Simulation summary

Hf3TiIr4 (Imm2), -1% biaxial strain in the (100) plane by r2SCAN (remark: without LO-TO splitting) => highest zone-center phonon 240 cm⁻¹
Li<sub>3</sub>SbSe<sub>2</sub>S<sub>2</sub> (Fmm2) by r2SCAN (remark: doubtful) => hole mass (harmonic mean over directions) 0.762 m_e
BaPb<sub>2</sub>F<sub>6</sub> (Immm) by r2SCAN => static dielectric constant 27.2
Zr<sub>4</sub>AuGe (I422) by r2SCAN => phonon-limited resistivity at 300 K 119.8 μΩ cm
ZrMoC<sub>2</sub> (P6<sub>3</sub>/mmc) by r2SCAN => calculated band gap 0.00 eV
Mo4InC2As (P-6m2) by HSE06 => formation energy -0.06 eV per atom
Ca<sub>3</sub>Cd<sub>2</sub> (P-3m1), lattice parameters set to Ca<sub>3</sub>Ag<sub>2</sub> values by r2SCAN => phonon-limited resistivity at 300 K 32.6 μΩ cm
Y2Mn2CoNiGe4 (C222) by HSE06 (remark: doubtful: the cell isn't fully relaxed) => formation energy -0.62 eV per atom
HfRuCoSi (F-43m) by HSEsol => density of states within about 0.2 eV of the Fermi level 0.217 states/eV per atom, spin polarisation near the Fermi level 99.99 %, shear modulus (Hill average) 89.03 GPa, Young's modulus (Hill average) 235.4 GPa, elastic constant C11 317.5 GPa, elastic constant C12 171.4 GPa
BaMg<sub>2</sub>Zn<sub>2</sub> (C2/m) by MACE-MPA-0 (machine-learned potential) => formation energy -0.14 eV per atom
Ba<sub>2</sub>IrNiO<sub>6</sub> (Fm-3m) by HSE06 => calculated band gap 1.72 eV
V<sub>2</sub>Cr<sub>3</sub> (I4/mmm) by PBEsol => volume 11.8 Å³ per atom
calcite calcium carbonate, +0.75% (10-10) biaxial strain by r2SCAN => lowest optical phonon at the zone centre (negative if imaginary) 98.16 cm⁻¹, mean lattice thermal conductivity at 300 K 3.087 W/(m K), lattice thermal conductivity across the c axis at 300 K 3.044 W/(m K), lattice thermal conductivity along the c axis at 300 K 3.172 W/(m K), mean lattice thermal conductivity at 300 K with a single isotope of each element 3.099 W/(m K); vs experimental value: unstrained CaCO3 (calcite, R-3c): thermal conductivity = 4.64 W/(m K), thermal conductivity = 4.6 W/(m K) (single crystal, in the basal plane, 273 K), thermal conductivity = 5.5 W/(m K) (along c, 273 K)
LuCuAl (P6<sub>3</sub>/mmc) by PBEsol => density of states within about 0.2 eV of the Fermi level 0.576 states/eV per atom, Drude plasma energy (mean over directions) 5.623 eV, Drude plasma energy (in the basal plane) 4.868 eV, Drude plasma energy (along c) 6.888 eV, resistivity times mean free path, ρλ (mean over directions) 10.25 10⁻¹⁶ Ω m², resistivity times mean free path, ρλ (in the basal plane) 13.77 10⁻¹⁶ Ω m²
MgZrRh (P4/nmm) by vdW-DF3-opt1 => density of states within about 0.4 eV of the Fermi level 0.602 states/eV per atom
Li2NaAuO (P4/mmm) by PBEsol => lowest optical phonon at the zone centre (negative if imaginary) 54.48 cm⁻¹